According to PBEsol on r2SCAN+rVV10 geometries, a slab model of the tetragonal ZrO$_{2}$ (110) surface (P42/nmc, free-standing, 4 cation layers) (pristine surface, fixed symmetry, indexed using lattice parameters 3.6, 3.6 and 5.2 Å) (remark: not checked against measurements; keeps its phase only while its symmetry is held) has a surface energy (mean of both faces) of 2.03 J/m^2, a relative energy with the bulk monoclinic (P21/c) phase set to zero of 917.0 meV per cation and an unsigned vacuum potential jump ΔV$_{vac}$ between opposite faces of 0.00 eV.